Calculated properties

Task: estimate the DD-r2SCAN result for the gallium-oxygen pair (Ga(Al)–Oᵢ) in sapphire (Al₂O₃) (most stable geometry for each charge state) (remark: not checked against measurements).
Answer: relaxation volume (charge +1, Fermi level at the valence band top) 12.1 Å³ and relaxation volume (charge +1, Fermi level at the conduction band bottom) 20.2 Å³

Task: estimate the transition-state theory on r2SCAN+rVV10 result for the reaction Ge-Se + HF → Ge-F + H-Se of one molecule with one Ge-Se bond in vitreous GeSe₂ (for cleavage of one 2.44 Å bond selected for a low transition-state energy, where the attacked Ge has 2 Se neighbors and the departing Se has 2 Ge neighbors, with an Ge–Se–Ge angle of 94°) (remark: not checked against measurements; a learned potential made the glass; may be several orders of magnitude too high; the attacked bond doesn't fully break; no tunnelling or back reaction).
Answer: log10 of the rate constant in s⁻¹ (once the molecule is beside the bond, 25 °C) 0.5 and log10 of the rate per bond in s⁻¹ (in equilibrium with the gas at 1 bar, 25 °C) 0.2

Q: What does rev-vdW-DF2 give for the reaction Rh(MeCp)(chd)* + O* → Rh(MeCp)* + cyclo[CH(O)CHCH2CH2CHCH]* on Rh(100) (chd: 1,3-cyclohexadiene) (remark: this method puts whole depositions too far uphill; an adsorbed state has a lower form, perhaps behind a barrier; a ligand is bound by another atom than usual; an adsorbate's ring lies on the surface, and has nearly left its metal)?
A: The reaction energy (each species adsorbed separately) is -2.25 eV.

Q: What does DLPNO-CCSD(T)/CBS//B3LYP-D4 plus ωB97M-V/SMD solvation give for the aqueous oxidation of the Si-C bond of SiF3-CH2SiH3 (a cluster model of SiC or SiCO) by HO2⁻ (3 further explicit waters, etchant at 1 mol/L, multistep oxidation) (remark: this method missed its lab check)?
A: The Gibbs energy of the reactant complex relative to the separated reactants (25 °C) is 28.8 kJ/mol, the Gibbs energy of the first intermediate relative to the separated reactants (adduct, 25 °C) is -29.9 kJ/mol, the Gibbs energy of the second transition state relative to the separated reactants (Si-O forms, 25 °C) is -3.1 kJ/mol, the Gibbs energy of the second intermediate relative to the separated reactants (adduct, 25 °C) is -0.9 kJ/mol, the Gibbs energy of the third transition state relative to the separated reactants (C-O forms, Si-C breaks, O-O breaks and H transfer, 25 °C) is 87.0 kJ/mol and the Gibbs energy of the product complex relative to the separated reactants (25 °C) is -369.9 kJ/mol.

Task: estimate the r2SCAN result for vacancy-mediated beryllium diffusion on the yttrium sublattice in C-type O₃Y₂ (path: the lowest for long-range travel, charge -4) (remark: the pair may not be bound; a rival form or path lies close; not checked against measurements).
Answer: migration volume (positive if pressure raises the barrier) 2.5 Å³, slope of the migration barrier with tensile biaxial strain in the (001) plane (minimum over orientations) -155 meV/%, slope of the migration barrier with tensile biaxial strain in the (001) plane (maximum over orientations) 98 meV/%, slope of the migration barrier with tensile strain under uniaxial stress along [110] (minimum over orientations) -108 meV/% and slope of the migration barrier with tensile strain under uniaxial stress along [110] (maximum over orientations) 53 meV/%

Q: What does RPBE//r2SCAN+rVV10 give for the reaction HF(g) → HF(surface, split or whole) on tetragonal SrTiO₃(001) surface with TiO₂ termination, bare to begin with, plus 9.9 adsorbed HF per nm² (cell area 1.21 nm²) (remark: not checked against measurements; a rebuilt layer, which a real surface needn't reach)?
A: The mean reaction energy (from zero up to this coverage) is -1.18 eV and the mean reaction energy (from 7.4 per nm² up to this coverage) is -0.80 eV.

Q: What does r2SCAN+rVV10//rev-vdW-DF2 give for the dissociation of adsorbed cyclo[CH(SiH₂)CHCHCHCH] into adsorbed Cp and SiH₂ on the Si-terminated HfSi(210) surface (lattice parameters b < c < a) (remark: the same calculation in rev-vdW-DF2 missed its lab check)?
A: The activation barrier from the adsorbed reactant is 0.40 eV.

Q: What does transition-state theory on rev-vdW-DF2 with r2SCAN+rVV10's prefactor give for a single Mg adatom on clean InAs(110) (remark: the same calculation in r2SCAN+rVV10 missed its lab check on barriers; the adatom is metastable, as it's lower once it enters or rearranges the surface)?
A: The rate per path of hopping in the second easiest direction (25 °C) is 0.00018 s⁻¹, the rate per path of hopping in the second easiest direction (100 °C) is 0.41 s⁻¹, the rate per path of hopping in the second easiest direction (250 °C) is 2700 s⁻¹ and the rate per path of hopping in the second easiest direction (400 °C) is 360000 s⁻¹.

Q: What does r2SCAN ΔSCF give for the zinc-vacancy pair (Zn(Al)–V(N)) in AlN (charge +2, atom: Al with 4 N at 1.82 to 2.22 Å and 1 Al at 2.64 Å, 2.6 Å from the defect) (remark: such values missed their lab check, which had only other elements)?
A: The core-level Al 2p binding-energy shift (relative to the perfect crystal) is 1.39 eV, the initial-state part of the Al 2p shift (relative to the perfect crystal) is 1.38 eV and the final-state (screening) part of the Al 2p shift (relative to the perfect crystal) is 0.01 eV.

Q: What does binary-encounter-Bethe (BEB) theory on G0W0 levels//ωB97X-D3(BJ) give for gaseous NiH(iPr-amd) (name: (N,N'-diisopropylacetamidinato)hydridonickel) (remark: not checked against measurements)?
A: The total electron-impact ionization cross section at 8 eV is 0.0261 Å², the total electron-impact ionization cross section at 10 eV is 0.468 Å², the total electron-impact ionization cross section at 12 eV is 1.32 Å², the total electron-impact ionization cross section at 15 eV is 3.92 Å², the total electron-impact ionization cross section at 20 eV is 9.92 Å² and the total electron-impact ionization cross section at 30 eV is 19.1 Å².

Task: estimate the HISS result for a vacancy of C next to interstitial H in C [Fd-3m] (net spin 2 μB at charge -1 and 1 μB at charge -2) (remark: such barriers missed their lab check, and real ones can be far lower).
Answer: Marcus capture barrier (electron capture at charge -1) 1.61 eV

Task: estimate the r2SCAN with semicore states result for an In atom (bonded to 5 O at 2.12 to 2.27 Å) in amorphous indium gallium oxide with an atomic In:Ga ratio of 3:1 (pristine, quenched model 6) (remark: such values missed their lab check, which had only other elements; a learned potential made the glass).
Answer: quadrupole coupling C_Q of ¹¹⁵In -130 MHz